DFT results

r2SCAN+rVV10 gives a loss peak (mostly the O-H stretch of hydrogen-bonded OH bonded to Si; the higher in wavenumber of 2 such) in the infrared difference spectrum (after less before, reacting groups only, field normal to the surface, 20 cm-1 line width) of the step Ta-O-H* + HfCl4 → Ta-O-HfCl3* + HCl (earlier: TaCl5 binds at O-H and loses Cl as HCl, then H2O replaces the grafted group's Cl with OH, releasing HCl (four times)) on low-cristobalite SiO$_{2}$(101) (single-silanol coverage: 4.9 nm⁻²) (supercell cross-section 1.6 nm²) (remark: such values missed their lab check in r2SCAN+rVV10; the product may have lower forms) a harmonic frequency of 3619 cm⁻¹.
rev-vdW-DF2 gives the band of the O-H stretch of OH bonded to two Hf (2 modes per cell) at the reacting site before the step O-H* + MoO2Cl2 → O-MoO2Cl* + HCl on a-HfO$_{2}$ terminated by OH at an areal density of 6.7 nm⁻² (supercell cross-section 1.2 nm²) (remark: such values missed their lab check in r2SCAN+rVV10; one small patch, and a learned potential made the glass) a mean harmonic wavenumber weighted by IR intensity of 3686 cm⁻¹.
rev-vdW-DF2 gives the band of the rock of CH2 bonded to C and N (mixed with the rock of CH3 bonded to C; the lower in wavenumber of 2 such; 2 modes per cell) at the reacting site before the step O-H* + O-SiH2(NEt2)* → (O)2SiH2* + HNEt2 (earlier: SiH2(NEt2)2 binds at O-H and loses NEt2 as HNEt2) on a-InGaZnO$_{4}$ terminated by OH at an areal density of 6.9 nm⁻² (supercell cross-section 1.2 nm²) (remark: such values missed their lab check in r2SCAN+rVV10; one small patch, and a learned potential made the glass) a mean harmonic wavenumber weighted by IR intensity of 771 cm⁻¹.
PBEsol predicts that the band of the bend of CH bonded to two C and Co (mixed with the C-C stretch of CH bonded to two C and Co; the 4th highest in wavenumber of 6 such; 2 modes per cell) at the reacting site after the step CoCp(CO)2 → Co(C5H5)(CO)* + CO* on pristine Ru(0001) (supercell cross-section 1.0 nm²) (remark: such values missed their lab check in r2SCAN+rVV10; the product may have lower forms) has a mean harmonic wavenumber weighted by IR intensity of 985 cm⁻¹.
rev-vdW-DF2 predicts that the band of the antisymmetric stretch of H bonded to Ge and Si (one mode per cell) at the reacting site after the step Ge2H6(g) → Ge2H5* + H* (at neighbouring atoms of two dimers in one row (bare Si and bare Ge)) on pristine Si(001)(2×1) (supercell cross-section 2.4 nm²) (remark: the product may have lower forms) has a harmonic frequency of 1492 cm⁻¹.
PBEsol gives the band of the Hf-O stretch of O bonded to two Al and Hf (mixed with the Al-O stretch of O bonded to two Al and Hf; one mode per cell) at the reacting site after the step O-H* + HfBr4 → O-HfBr3* + HBr on hydroxylated alpha-Al$_{2}$O$_{3}$ (0001) carrying 15.3 × 10¹⁴ bridging OH/cm² (supercell cross-section 1.4 nm²) (remark: such values missed their lab check in r2SCAN+rVV10; the product may have lower forms) a harmonic frequency of 739 cm⁻¹.
r2SCAN+rVV10 gives the band of the rock of NH2 bonded to Hf and Si (mixed with the twist of NH2 bonded to Hf and Si; one mode per cell) at the reacting site before the step N-HfCl3* + N2H4 → N-HfCl2(NHNH2)* + HCl (earlier: HfCl4 binds at N-H and loses Cl as HCl) on β-Si3N4(0001) with 6.0 NH2 and 6.0 NH per nm² (1.5 nm² cell) (remark: such values missed their lab check in r2SCAN+rVV10; less sure, as it couples to atoms that were held) a harmonic frequency of 851 cm⁻¹.
PBEsol predicts that the band of the rock of CH3 bonded to three Mo (the higher in wavenumber of 2 such; one mode per cell) at the reacting site before the step Me* → CH2* + H* (earlier: Me is adsorbed alone) on pristine Mo(110) (supercell cross-section 1.1 nm²) (remark: such values missed their lab check in r2SCAN+rVV10) has a harmonic frequency of 584 cm⁻¹.
r2SCAN gives a N interstitial neighboring a Sc dopant on an Al site in wurtzite aluminum nitride (charge -3, Cs symmetry, local vibrational mode: the 3rd highest of 3, mostly of atoms other than the defect's N) a harmonic vibrational frequency of 1054 cm⁻¹, a harmonic wavenumber for a supercell of 72 lattice sites with single-k-point sampling of 1043 cm⁻¹, a harmonic wavenumber after ¹⁴N → ¹⁵N isotopic substitution at the defect N atom of 1052 cm⁻¹ and a harmonic wavenumber ν̃ with one nitrogen-14 atom 2.33 Å from the defect's nitrogen replaced by nitrogen-15 of 1027 cm⁻¹.